Computed values

orthorhombic BaCaHgSb₂ in Cmc2₁ / DFT (r2SCAN) / average volume per atom: 33 Å^3/atom